DFT-PBEsol run on FePtSi2 [P4/mmm] finished: incompressibility = 209 GPa
PET-OMat-S (machine-learned potential) run on TaPt [P4/nmm] finished: incompressibility = 226 GPa
PET-OMAD-S (machine-learned potential) run on ordered HgSe0.625Te0.375 [P3m1] finished: incompressibility = 45 GPa
DFT-PBEsol run on In2SbS [P4/mmm] finished: incompressibility = 62 GPa